Simulation summary

NaCuSnN2 [P-4m2] by PBE -> calculated Eg 0.00 eV
Al4SeS3 [P3m1, #156], lattice fixed to that of Ga4SeS3 by PBE+D3(BJ) -> static εr 8.2
HfZrVN3 [P3m1, #156], (0001) in-plane biaxial strain of -1.6% by PBEsol (remark: doubtful) -> density of states within about 0.2 eV of the Fermi energy 0.469 states/eV per atom, ΔE vs. the undeformed cell 7.816 meV/atom, average in-plane stress (tensile positive) -7.587 GPa
PdCuNiSn [Pmn21, #31] by rev-vdW-DF2 -> density of states within about 0.2 eV of the Fermi energy 0.498 states/eV per atom
β-germanium(IV) nitride [P63/m, #176], +1.5% (0001) biaxial strain, out-of-plane dimension fixed by r2SCAN -> calculated Eg 2.28 eV
CsRbPtCl6 [F-43m, #216] by PBE -> electron effective mass 0.94 m_0
RuCo2PtAl4 [Cmmm], -1.5% biaxial strain in the (001) plane by LDA -> density of states within about 0.2 eV of the Fermi energy 0.319 states/eV per atom, ΔE vs. the undeformed cell 5.468 meV/atom, average in-plane stress (tensile positive) -5.058 GPa
cubic Ba2BiTaO6 [Fm-3m, #225] by PBE -> V/N 16.3 Å^3/atom